Simulation summary

With r2SCAN, we obtain for NbF (space group P-1) a D_calc of 6.22 g/cm^3, a signed distance to the hull of all other phases (positive above) of 90 meV/atom, a cohesive energy of 5.68 eV per atom and a density of states at the Fermi level of 0.35 per eV per atom.
With PBEsol+DMFT at 600 K with a fixed double counting, paramagnetic, we obtain for Fe5GeSi4 (space group P212121, no. 19) an energy gap from paramagnetic DMFT of 0.0 eV, a DFT+DMFT mass enhancement factor of 1.67, a Sommerfeld parameter γ per f.u. in dynamical mean-field theory (DMFT) of 38.9 mJ/(mol K²), a maximum instantaneous local moment along a single axis (DMFT) of 1.74 Bohr magnetons and a largest long-lived local moment along one axis in paramagnetic DMFT of 0.56 Bohr magnetons.
With a learned potential, on a structure that the potential relaxed and DFT didn't, we obtain for TiW4Ir3 (space group P-6m2) a mean atomic volume of the structure optimised with a machine-learned potential and not with DFT of 15.02 Å^3/atom, a MLIP formation energy (MLIP-relaxed structure, no DFT relaxation) of -0.098 eV per atom and a ΔE_MLIP vs. competing phases (MLIP-relaxed, not DFT-relaxed) of 282 meV/atom.
Calculations on AlMo2(BO3)3 (space group P321, no. 150) with r2SCAN+U yield an average volume per atom of 9.4 Å^3/atom.
With r2SCAN+rVV10, we obtain for ScAl4Bi4 (space group P21/m) a magnetic moment per atom of 0.00 μB per atom.
With r2SCAN, we obtain for KZn2Po2 (space group P1, no. 1) an average volume per atom of 32.1 Å^3/atom.
Measurements on TiSe2 (P-3m1) find a cohesive energy of 4.49 eV per atom (heats of formation). Measurements on TiSe2 (hexagonal, P-3m1) find a density of 5.26 g/cm³. With r2SCAN+rVV10, we obtain for 1T-TiSe2 (space group P-3m1, no. 164) (spin polarization neglected) a D_calc of 5.17 g/cm^3, a cohesive energy of 4.74 eV per atom and a density of states at the Fermi level of 0.177 per eV per atom.
Calculations on the (10-11) Lu2Co3Ru surface (space group P63/mmc, no. 194) with r2SCAN yield a surface energy σ of 1.94 J/m².
With r2SCAN, we obtain for La2Ga2O3 (space group P-3m1, no. 164) (spin polarization neglected) an E_f of -2.40 eV per atom.
Calculations on CaMgTe2 (space group R-3m, no. 166) with r2SCAN+rVV10 yield a rigidity modulus of 28 GPa and a Young's modulus of elasticity of 71 GPa.
With r2SCAN, we obtain for IrCuSi2 (space group Pmn21, no. 31) an E_f of -0.32 eV per atom.
Calculations on Y3CuO5 (space group P21/m, no. 11) with r2SCAN+rVV10 yield a magnetic moment per atom of 0.00 μB per atom.